First-principles data

crystal & system & theory & remark & result \\
\hline
wurtzite aluminium nitride & nearest-neighbor Si_Al–Y_Al pair, charge -1, atom: Y with 5 N at 2.16 to 2.94 Å and 1 Si at 2.72 Å, part of the defect & r²SCAN ΔSCF & such values missed their lab check, which had only other elements & Y 3d core-level shift with respect to Y_Al in the 0 charge state -1.28 eV; initial-state Y 3d binding-energy shift with respect to the Y_Al defect with charge 0 -1.02 eV; final-state relaxation contribution to the Y 3d BE shift (reference: Y on the Al sublattice at charge 0) -0.26 eV \\
H/NbN(100) with 7.7 H atoms nm⁻² adsorbed on the originally clean surface & 0.78 nm² cell & r²SCAN+rVV10 & a rebuilt layer, which a real surface needn't reach & electron work function 3.00 eV; change in work function from the unmodified surface -0.18 eV \\
SiH3SiH2* → SiH3* + SiH2* on Cl-precovered, Si-terminated Mo3Si(110) (4.4 Cl/nm²) & 1.35 nm² cell & rev-vdW-DF2 & this method missed its lab check on clean surfaces' barriers & reverse activation barrier from the separately adsorbed products 0.87 eV; TS energy shift, covered minus clean surface, gas-referenced -0.15 eV \\
reaction SiH2I2* → SiHI2* + H* on Si-terminated IrSi(011) (axes b < a < c) precovered with 2.5 CH2CHCH2 per nm² & 1.57 nm² cell & rev-vdW-DF2 & this method missed its lab check on clean surfaces' barriers; the layer rearranges into a higher form than its reference, and a lower one may exist & reverse activation barrier from the separately adsorbed products 2.06 eV \\